DFT results

Q: What does ωB97M-V with measured sublimation enthalpies give for the reaction RhF6(g) + 3 CH3CH2OH(g) → Rh(s) + 3 CH3CHO(g) + 6 HF(g) (remark: this method missed its lab check)?
A: The ΔH_298K for the reaction is -8.27 eV.

Q: What does ωB97M(2) with measured sublimation enthalpies give for Mo(CH2CHCHCH2)3(g) + 6 HCHO(g) → Mo(s) + 6 C2H2(g) + 6 CO(g) + 9 H2(g) (remark: the same calculation in ωB97M-V missed its lab check)?
A: The ΔH_298K for the reaction is 11.20 eV.

Q: What does ωB97M-V with measured sublimation enthalpies give for the reaction Ru(EtCp)(dmpd)(g) + 28 H2O(g) → Ru(s) + 14 CO2(g) + 38 H2(g) (dmpd: 2,4-dimethylpentadienyl) (remark: this method missed its lab check)?
A: The ΔH_298K for the reaction is 12.31 eV.

Task: estimate the ωB97M(2) with measured sublimation enthalpies result for the reaction IrF6(g) + 3 H2(g) → Ir(s) + 6 HF(g) (remark: the same calculation in ωB97M-V missed its lab check).
Answer: ΔH_298K for the reaction -7.06 eV

Q: What does CCSD(T) with measured sublimation enthalpies and rev-vdW-DF2's formation energy of the solid give for the reaction of gaseous Mo(C6H6)2 with 4 SiH3Cl(g) to give solid MoSi2, 2 C6H6(g), 2 SiCl2(g) and 6 H2(g)?
A: The ΔH_298K for the reaction is -0.69 eV.

Task: estimate the ωB97M-V with measured sublimation enthalpies and rev-vdW-DF2's formation energy of the solid result for the reaction 3 Rh(acac)3(g) + 8 SiH2I2(g) → Rh3Si4(s) + 4 SiI4(g) + 9 CH3CCH(g) + 9 CH2CO(g) + 7/2 H2(g) + 9 H2O(g) (acac: acetylacetonate) (remark: this method missed its lab check).
Answer: ΔH_298K for the reaction 18.03 eV